DFT results

r²SCAN+rVV10 gives the reaction Ti-O + H2O → Ti-OH + H-O of one molecule with one Ti-O bond in amorphous TiO2 (at one 1.92 Å bond picked as typical, with the attacked Ti bonded to 6 O, and the leaving O to 3 Ti at angles of 97° and 155° to the bond, at the transition state) (remark: a learned potential made the glass; other bonds change too; the attacked bond doesn't fully break; a higher saddle may lie on the way) a Bader charge of the attacked Ti of 2.32 e, a Bader charge of the leaving O of -1.24 e, a Bader charge of the molecule's O of -1.27 e and a Bader charge of the transferred H of 0.62 e.
r²SCAN+rVV10 predicts that the reaction Ti-O + H2O → Ti-OH + H-O of one molecule with one Ti-O bond in non-crystalline SrTiO₃ (at one 1.96 Å bond picked for a low product, with the attacked Ti bonded to 5 O, and the leaving O to 2 Ti and 1 Sr at angles of 103° and 121° to the bond, with the molecule beside it, before it reacts) (remark: a learned potential made the glass; other bonds change too) has a Bader charge of the attacked Ti of 2.20 e, a Bader charge of the leaving O of -1.28 e, a Bader charge of the molecule's O of -1.35 e and a Bader charge of the transferred H of 0.64 e.